| Formula | System | Method | Remark | Result |
|---|---|---|---|---|
| SnMe4 adsorbed on α-cristobalite SiO2(101) with 4.9 single silanols per nm² | coverage 0.61 per nm², intact | RPBE-D3//r²SCAN+rVV10 | the same calculation in r2SCAN+rVV10 missed its lab check | adsorption energy (negative if bound) -0.47 eV |
| BF3 adsorbed on the amorphous Al2O3 surface carrying 7.2 OH per square nanometre | coverage 0.90 per nm², intact | RPBE-D3//r²SCAN+rVV10 | not checked against measurements; one small patch, and a learned potential made the glass; the surface is metastable, as it has a lower form; a bond of the surface opens | adsorption energy (negative if bound) -1.30 eV |
| BF3 adsorbed on the Rh(111) surface | - | r²SCAN+rVV10//rev-vdW-DF2 | the same calculation in rev-vdW-DF2 missed its lab check; the slab's lower magnetic state isn't used | adsorption energy E_ads (negative = bound) -0.34 eV; formation energy relative to HF(g), BH3(g) and H2(g) -4.63 eV |
| MoO2Br2 adsorbed on the Mo(321) surface | - | optB88-vdW//rev-vdW-DF2 | the same calculation in rev-vdW-DF2 missed its lab check; some starts fell apart, so it may be short-lived | adsorption energy E_ads (negative = bound) -6.38 eV; E_f (vs. Mo(s), HBr(g), H2O(g), H2(g)) -7.35 eV |
| acetone adsorbed on Ru(0001), with a full layer of H in fcc hollows | coverage 0.99 per nm², intact | vdW-DF2 | not checked against measurements; at best metastable, as a reacted form is lower in r2SCAN+rVV10 | adsorption energy (negative if bound) -0.34 eV |
| SF4 adsorbed on fluorinated monoclinic HfO2(-111), with 18.3 F per nm² | coverage 0.76 per nm², intact | HSE06-D3//r²SCAN+rVV10 | not checked against measurements; partly dissociated, with a bond stretched by over 18%; the surface is metastable, as it has a lower form; at best metastable, as a reacted form is lower in r2SCAN+rVV10; a bond of the surface opens | adsorption energy (negative if bound) -0.88 eV |
| imidazole adsorbed on bare TiN(100) | coverage 0.86 per nm², intact | rev-vdW-DF2 | the same calculation in r2SCAN+rVV10 missed its lab check | adsorption energy (negative if bound) -1.03 eV |
| atomic F adsorbed on θ-TaN(0001), with a full layer of NH in the places of the next N | coverage 1.12 per nm² | RPA@PBEsol//r²SCAN+rVV10 | not checked against measurements; an idealized termination; at best metastable, as a reacted form is lower in r2SCAN+rVV10; a bond of the surface opens | adsorption energy (negative if bound) -2.59 eV |
| CH3CH2CH2N(CH3)CH3(ads) on NiSi(111) with Ni/Si termination | - | r²SCAN+rVV10//rev-vdW-DF2 | the same calculation in rev-vdW-DF2 missed its lab check | adsorption energy E_ads (negative = bound) -1.65 eV; formation energy relative to CH4(g), NH3(g) and H2(g) 2.69 eV |
| Sn(NMe2)4 adsorbed on bare monoclinic ZrO2(-111) | coverage 0.75 per nm², intact | r²SCAN+rVV10 | not checked against measurements | adsorption energy (negative if bound) -3.30 eV |
| PhSH adsorbed on hydroxylated anatase TiO2(001), with 4.7 terminal OH per nm² | coverage 0.78 per nm², intact | RPBE-D3//r²SCAN+rVV10 | not checked against measurements; the real surface's reconstruction is left out | adsorption energy (negative if bound) -0.83 eV |
| H2S adsorbed on hydroxylated rutile SnO2(110), with 4.7 terminal OH and 4.7 bridging OH per nm² | coverage 0.78 per nm², intact | HSE06-D3//r²SCAN+rVV10 | not checked against measurements; depends on the slab's thickness | adsorption energy (negative if bound) -0.42 eV |